According to DFT-r2SCAN, Rh14Ca5B10 in Fmmm has a net magnetization of 0.0 μB per atom. At the r2SCAN+rVV10 level, HgAg2SiS4 in Pmn21 shows a net magnetization of 0.0 μB per atom. According to r2SCAN+rVV10, ZnCu2SiTe3S in Cm has a net magnetization of 0.0 μB per atom. According to DFT-r2SCAN, Bi3Sr2 in Pnna has a net magnetization of 0.0 μB per atom. According to DFT-r2SCAN, Cu5PdLa2 in P21/m has a net magnetization of 0.0 μB per atom. According to DFT-r2SCAN, Ni7YO12 in Im-3 has a net magnetization of 0.3 μB per atom. At the DFT-r2SCAN level, AlNi5Fe2 in I4/mmm shows a net magnetization of 1.0 μB per atom. At the r2SCAN+rVV10 level, Rb5As2Br2 in Cmce shows a net magnetization of 0.0 μB per atom. According to r2SCAN+rVV10, Ga4CdSb4Se in R3m has a net magnetization of 0.0 μB per atom. According to vdW-DF-cx, ZrTe3 in P21/m has a net magnetization of 0.0 μB per atom. According to optB86b-vdW, SiTe in Cmc21 has a net magnetization of 0.0 μB per atom. According to r2SCAN+rVV10, Bi5Ga2O12 in C2/m (remark: the magnetic order is undecided) has a net magnetization of 0.1 μB per atom. According to r2SCAN+rVV10, CrSiSe3 in R-3 has a net magnetization of 0.0 μB per atom. According to r2SCAN+U, Mo8Y7KF48 in P-1 (remark: the magnetic order is undecided) has a net magnetization of 0.3 μB per atom. At the DFT-r2SCAN level, Cr2MgS4 in Fd-3m shows a net magnetization of 0.9 μB per atom. According to DFT-r2SCAN, TaVI6 in R3 (remark: the magnetic order is undecided) has a net magnetization of 0.5 μB per atom.